Computed values

A B-for-Si substitution in α-quartz SiO2 was studied in HSE06 hybrid DFT (remark: a lower state may be missing; the carriers may be the host's own; a charge may not be stable; a further charge may be stable; not checked against measurements), where its q_max (stable charge states) equals 3 e.
Interstitial Pd in ferroelectric orthorhombic ZrO2 was studied in DD-RSH-CAM (remark: a further charge may be stable; a lower state may be missing; this method missed its lab check), where its q_max (stable charge states) equals 4 e and its lowest stable defect charge state equals 0.00 e.
Interstitial Cu in hexagonal La2O3 [P-3m1] was studied in DD-RSH-CAM (remark: a further charge may be stable; a lower state may be missing; this method missed its lab check), where its q_max (stable charge states) equals 3 e and its lowest stable defect charge state equals -1 e.
A Na-for-Al substitution in Al5Y3O12 garnet (on the 16a site with 6 O neighbours at a mean 1.92 Å) was studied in r2SCAN with HSE06 band edges (remark: a further charge may be stable), where its q_max (stable charge states) equals 0.00 e.
Within HSE06 hybrid DFT, interstitial Mg in alpha-Al2O3 [R-3c, rhombohedral] (remark: a lower state may be missing; a further charge may be stable; this method missed its lab check) is found to have a q_max (stable charge states) of 2 e and a lowest stable defect charge state of 0.00 e.
A Ba-for-Mg substitution in MgO was studied in r2SCAN with HSE06 band edges (remark: a further charge may be stable), where its q_max (stable charge states) equals 1 e and its lowest stable defect charge state equals 0.00 e.
Interstitial Ru in BN [F-43m] was studied in HSE06 hybrid DFT (remark: a lower state may be missing; this method missed its lab check), where its q_max (stable charge states) equals 2 e and its lowest stable defect charge state equals -2 e.
Within DD-RSH-CAM, a Gd-for-Zr substitution in ordered Hf0.5Zr0.5O2 [Cmmm, orthorhombic] (remark: a lower state may be missing; the carriers may be the host's own; a charge may not be stable; a further charge may be stable; this method missed its lab check) is found to have a q_max (stable charge states) of 1 e.
Within r2SCAN+rVV10 with HSE06 band edges, interstitial N in 2H-WSe2 (remark: a lower state may be missing) is found to have a q_max (stable charge states) of 1 e and a lowest stable defect charge state of -1 e.
A Cr-for-In substitution in InN was studied in r2SCAN with HSE06 band edges (remark: a further charge may be stable; this method missed its lab check), where its q_max (stable charge states) equals 3 e and its lowest stable defect charge state equals 0.00 e.
Interstitial Na in romarchite (SnO) was studied in r2SCAN+rVV10 with HSE06 band edges (remark: a lower state may be missing; this method missed its lab check), where its q_max (stable charge states) equals 1 e and its lowest stable defect charge state equals 0.00 e.
A Ge-for-Ba substitution in tetragonal perovskite TiBaO3 was studied in r2SCAN with HSE06 band edges (remark: the perfect host is probably unstable at 0 K; a further charge may be stable), where its q_max (stable charge states) equals 2 e and its lowest stable defect charge state equals 0.00 e.
Within DD-RSH-CAM, a Gd-for-Mo substitution in molybdenite (MoS2) [P6_3/mmc, hexagonal] (remark: this method missed its lab check) is found to have a q_max (stable charge states) of 0.00 e.
Ti on C's site in 4H-SiC [P63mc] (on the 2b site with 4 Si neighbours at a mean 1.88 Å) was studied in HSE06 hybrid DFT (remark: a charge may not be stable; this method missed its lab check), where its q_max (stable charge states) equals 3 e.
Within DD-RSH-CAM, a Cr-for-Ge substitution in quartz-type GeO2 (remark: this method missed its lab check) is found to have a q_max (stable charge states) of 2 e and a lowest stable defect charge state of -1 e.
I on Te's site in trigonal Te [P3121] was studied in HSE06 hybrid DFT (remark: this method missed its lab check), where its q_max (stable charge states) equals 1 e and its lowest stable defect charge state equals 0.00 e.
C on Ga's site in zinc-blende GaSb [F-43m] was studied in DD-RSH-CAM (remark: a lower state may be missing; this method missed its lab check), where its q_max (stable charge states) equals 1 e.
A Ge-for-In substitution in InSb was studied in HSE06 hybrid DFT (remark: this method missed its lab check), where its q_max (stable charge states) equals 1 e and its lowest stable defect charge state equals 0.00 e.
A B-for-Te substitution in rhombohedral Sb2Te3 [R-3m, rhombohedral] (on the 6c site with 3 Sb neighbours at a mean 3.00 Å) was studied in DD-RSH-CAM (remark: a charge may not be stable; a further charge may be stable; this method missed its lab check), where its q_max (stable charge states) equals -1 e and its lowest stable defect charge state equals -3 e.
A Ru-for-Zn substitution in ZnSe was studied in DD-RSH-CAM, where its q_max (stable charge states) equals 2 e and its lowest stable defect charge state equals -1 e.
Within HSE06 hybrid DFT, interstitial Ta in 2H-MoSe2 [P6_3/mmc, hexagonal] (remark: a lower state may be missing; a charge may not be stable; this method missed its lab check) is found to have a q_max (stable charge states) of 3 e.
Within DD-RSH-CAM, an As-for-Ge substitution in alpha-GeSe (remark: this method missed its lab check) is found to have a q_max (stable charge states) of 1 e and a lowest stable defect charge state of -1 e.
Within r2SCAN+rVV10 with HSE06 band edges, a S-for-As substitution in ordered In0.75Al0.25As [P-43m, cubic] (an ordered alloy) (remark: this method missed its lab check) is found to have a q_max (stable charge states) of 1 e and a lowest stable defect charge state of 0.00 e.
A Sn-for-Al substitution in zincblende AlP [F-43m, cubic] was studied in HSE06 hybrid DFT (remark: a further charge may be stable; this method missed its lab check), where its q_max (stable charge states) equals 1 e and its lowest stable defect charge state equals 0.00 e.
Interstitial N in rutile (TiO2) was studied in DD-RSH-CAM (remark: a lower state may be missing; a further charge may be stable; this method missed its lab check), where its q_max (stable charge states) equals 3 e and its lowest stable defect charge state equals -3 e.
A Cr-for-Al substitution in AlN was studied in r2SCAN with HSE06 band edges (remark: a charge may not be stable; this method missed its lab check), where its q_max (stable charge states) equals 3 e.
A W-for-Ga substitution in beta-Ga2O3 [C2/m, monoclinic] (on the 4i site with 6 O neighbours at a mean 2.00 Å) was studied in DD-RSH-CAM, where its q_max (stable charge states) equals 3 e and its lowest stable defect charge state equals 0.00 e.
Within r2SCAN with HSE06 band edges, a Ce-for-Pb substitution in TiZrPb2O6 [R3m, rhombohedral] (on the 3a site with 9 O neighbours at a mean 2.77 Å) (remark: a further charge may be stable; not checked against measurements) is found to have a q_max (stable charge states) of 2 e and a lowest stable defect charge state of 0.00 e.
Within DD-RSH-CAM, P on Cd's site in wurtzite CdSe [P63mc] (remark: a further charge may be stable) is found to have a q_max (stable charge states) of 3 e and a lowest stable defect charge state of 0.00 e.
Interstitial K in zinc-blende InAs [F-43m] was studied in HSE06 hybrid DFT (remark: a lower state may be missing; this method missed its lab check), where its q_max (stable charge states) equals 1 e and its lowest stable defect charge state equals 0.00 e.
Within HSE06 hybrid DFT, interstitial Cu in ordered InAs0.25P0.75 [P-43m, cubic] (an ordered alloy) (remark: a lower state may be missing; this method missed its lab check) is found to have a q_max (stable charge states) of 1 e and a lowest stable defect charge state of 0.00 e.
Within HSE06 hybrid DFT, a Co-for-Y substitution in Al3YN4 [Cm, monoclinic] (an ordered alloy) (remark: a charge may not be stable; the carriers may be the host's own; this method missed its lab check) is found to have a q_max (stable charge states) of 3 e.